Computed values

formula & space group & functional & result \\
\hline
Cs$_2$PoO$_3$ & P321 & DFT (r2SCAN) & density 5.36 g/cm³; energy above competing phases -67 meV/atom; cohesive energy 3.43 eV/atom \\
Ti$_3$Bi & Cmcm & DFT (r2SCAN) & density 7.83 g/cm³; energy above competing phases 30 meV/atom; cohesive energy 4.24 eV/atom; states at Fermi level 0.92 per eV per atom \\
NaGaSn$_2$S$_6$ & I$\bar{4}$2d & DFT (r2SCAN) & density 3.18 g/cm³; energy above competing phases 52 meV/atom; cohesive energy 3.51 eV/atom \\
KMnHO & Pca2$_1$ & r2SCAN+rVV10 & density 2.91 g/cm³; energy above competing phases 6 meV/atom; cohesive energy 3.52 eV/atom \\